Calculated properties

At the HSE level, Bi₄Mo₂O₁₁(O₂) (P1) shows a calculated band gap of 2.86 eV. According to r²SCAN, CdIn₂Zr₂S₈ (Imm2) has a density of 4.17 g/cm³, an energy above competing phases of 51 meV/atom and a cohesive energy of 4.36 eV/atom.